Simulation summary

α-cristobalite SiO2(101) (4.9 single silanols/nm²), ordered monolayer of the aminosilane C11H19NSi (O-H* + R-SiMe2(NMe2) → O-SiMe2R* + HNMe2, R = benzyl), 2.45 molecules per nm², 2 per cell by optB88-vdW on rev-vdW-DF2 geometries (remark: not checked against measurements) -> reaction energy per molecule relative to the uncoated surface and gas-phase molecules (negative = favorable) -1.36 eV
melt-quenched amorphous InGaZnO4 (quench rate 270 K/ps), Ga atom (bonded to 4 O; 3.78 Å from the defect) at an O vacancy (charge 0; the missing O was bonded to 1 In, 1 Ga and 2 Zn; nearest metals Ga at 1.5 Å, In at 1.9 Å, Zn at 2.2 Å, Zn at 2.5 Å and In at 3.5 Å) by HSE06 on r2SCAN geometries (remark: such values missed their lab check; a learned potential made the glass; the sign means little, as η is near 1) -> C_Q (e²qQ/h) of ⁷¹Ga -16.1 MHz
Ru(0001)-p(2×2)-O (θ = 1/4, hcp sites), surface Ru atom (bonded to 9 Ru, and to O of the adsorbate; 1.2 Å below the adsorbate-free surface's top heavy atom) beside reacted SOCl2 (split into OS (on Ru) and 2 × Cl (on Ru)), coverage 0.99 per nm² by PBEsol ΔSCF on r2SCAN+rVV10 geometries (remark: other products may be lower) -> Ru 3d5/2 core-level binding energy (CLBE, Fermi-level reference, aligned to one measured peak) 279.81 eV, Ru 3d5/2 relative binding energy (substrate line set to zero) -0.18 eV
clean (110) surface of molybdenum, reaction acetone → C3H5O* + H* (by C-H scission), 1.12 nm² cell, gas at 10 Pa by transition-state theory on rev-vdW-DF2//r2SCAN+rVV10 (remark: this method missed its lab check on sticking probabilities; the adsorbed molecule has a nearly broken bond) -> Arrhenius activation energy referenced to the adsorbed state at 250 °C 0.31 eV, log10 of the rate constant from the adsorbed state in s⁻¹ at 250 °C 9.8